DFT results

Compound & Space group & Case & Method & Substitution energy [eV] \\
\hline
Cu3NbS3Se & R3m & P substituting for Se, 1 in 4 & r2SCAN & 1.72 \\